Calculated properties

| compound | symmetry | case | functional | result |
|---|---|---|---|---|
| At1 Cl1 H8 N2 | F4̄3m | - | r²SCAN+D4 | direction-averaged optical dielectric constant 3.156; direction-averaged n(0) 1.776; refractive index difference ne − no 0.000 |
| Ca1 Hf2 O7 Zr1 | C2 | +1% (001) biaxial strain | r²SCAN+rVV10 | calculated band gap Eg 4.93 eV |
| PdInSn | F-43m | - | DFT-PBEsol | B0 90 GPa |
| Mg1 Pd4 Y1 | F4̄3m | - | PET-OMat-S (machine-learned potential) | enthalpy of formation -0.71 eV per atom |